{"compound": "PbSrAsSbO6", "space_group": "F-43m, cubic", "method": "DFT (PBEsol)", "formation enthalpy [eV per atom]": -1.62}